r²SCAN+rVV10 gives a C atom (bonded to 3 H and C; one of 3 alike) of intact adsorbed tBuNH2 on bare Si(100) slab with p(2×2) dimer buckling (θ = 0.85 nm⁻²) a d(C–H) of 1.09 Å, a d_C-C of 1.52 Å and a height relative to the topmost heavy atom of the surface before adsorption of 2.8 Å.
r²SCAN on r²SCAN+rVV10 geometries gives a surface N atom (bonded to 2 Si, and to C of the adsorbate; 0.3 Å below the adsorbate-free surface's top heavy atom; one of 2 alike) beside intact adsorbed aniline on pristine (0001) facet of β-phase Si3N4 (θ = 0.67 nm⁻²) (remark: the surface is metastable, as it has a lower form) a net Bader charge of the nitrogen atom in the ground state of -1.91 e, a N Bader charge (core-hole state, incl. hole charge) of -1.52 e and a max–min spread in initial-state N 1s chemical shifts among like atoms of 0.31 eV.
transition-state theory on rev-vdW-DF2//r²SCAN+rVV10 predicts that the reaction HfCl4 → HfCl3* + Cl* on disordered RuO2 on Ru(0001) with an OH density of 3.8 nm⁻² (ruthenium native-oxide model) (1.57 nm² supercell, gas pressure 10 Pa) (remark: this method missed its lab check on sticking probabilities; from a constrained structure, not a true saddle; includes a change of the surface's moments; its electronic state is in doubt; one patch of a glass that a learned potential made; with estimated vibrations) has a kB T² d ln k/dT for the reaction from the adsorbed state at 250 °C of 0.02 eV, a decadic logarithm of the rate coefficient in s⁻¹ for reaction out of the adsorbed state at 250 °C of 11.6 and a log10 of the forward rate per site in s⁻¹ at 250 °C, ignoring the reverse reaction of 4.1.
RPBE//r²SCAN+rVV10 predicts that the removal of one surface atom as Mo(g) on bare Mo(110) following bromine adsorption, 4.8 × 10¹⁴ cm⁻² Br added (cell area 0.84 nm²) (remark: not checked against measurements; an upper bound) has a lowest removal energy found among the sites, with any ligands supplied by the surface of 6.60 eV.
r²SCAN+rVV10 predicts that the etch reaction Co(s) + H(Me2amd)(g) → Co(Me2amd)(g) + 0.5 H2(g) (Me2amd = N,N'-dimethylacetamidinate) of solid Co in P63/mmc has a ΔE_rxn per atom removed (overall reaction) of 3.76 eV.
r²SCAN+rVV10//rev-vdW-DF2 predicts that bond cleavage in HCO* yielding CO* and H* on the Mo/N-terminated (001) facet of β-phase Mo2N (remark: not checked against measurements) has a surface reaction energy ΔE, each adsorbate in its own cell of -0.10 eV.
ωB97M-V//ωB97X-D3(BJ) gives the gas-phase dissociative electron attachment e⁻ + SiH2(NEtMe) → SiH(NEtMe) + H⁻ (remark: not checked against measurements) a thermochemical threshold Eth(0 K) of 1.28 eV.
transition-state theory with Eckart tunneling on r²SCAN-D4//ωB97X-D3(BJ) predicts that the gas-phase oxidative addition Pt(acac)2 + SiH4 → PtH(SiH3)(acac)2 (acac: acetylacetonate) (remark: the same calculation in ωB97M-V missed its lab check on rates; may be far slower at low pressure) has a log10 of the high-pressure-limit rate constant (cm³ molecule⁻¹ s⁻¹) at 100 °C of -26.6, a log10 of the high-pressure-limit rate constant (cm³ molecule⁻¹ s⁻¹) at 200 °C of -23.6, a log10 of the high-pressure-limit rate constant (cm³ molecule⁻¹ s⁻¹) at 300 °C of -21.5 and a log10 of the high-pressure-limit rate constant (cm³ molecule⁻¹ s⁻¹) at 400 °C of -20.1.
r²SCAN (VASP) gives Zr substituting for Al at an intrinsic stacking fault (ISF) on (111) in aluminum (Al) in Fm-3m, no. 225 a QTAIM charge of Zr in the site adjacent to the fault plane of 0.8 e, a closest zirconium–aluminum contact at the position nearest the plane of the fault of 2.850 Å, a Zr off-site displacement (site nearest the fault plane) of 0.10 Å, a Q_Bader(Zr), far from the fault of 0.8 e, a minimum Zr–Al distance far from the fault plane of 2.866 Å and an off-center displacement of Zr far from the fault of 0.00 Å.
r²SCAN-D4//ωB97X-D3(BJ) predicts that the product adduct in the gas-phase ligand-exchange reaction of AlCl3 with AlH(CH3)2 to give AlHCl2 and Al(CH3)2Cl (in the singlet electronic state) (remark: not checked against measurements) has a H − H(separated reactants) at 298 K of -158.6 kJ/mol.
optB88-vdW//rev-vdW-DF2 predicts that the reaction CHC* → CH* + C* on Ni(111) (remark: not checked against measurements) has a surface reaction energy ΔE, each adsorbate in its own cell of 0.42 eV.
r²SCAN+rVV10 predicts that ZnO (wurtzite), Mg content 33.3% of cation sites ((0001) film, -2% biaxial strain, one Zn32Mg16O48 SQS, single-domain) (remark: not checked against measurements) has an elastic constant C11 of 214 GPa, an elastic constant C12 of 132 GPa, an elastic constant C13 of 116 GPa, an elastic constant C33 of 243 GPa and an elastic constant C44 of 36 GPa.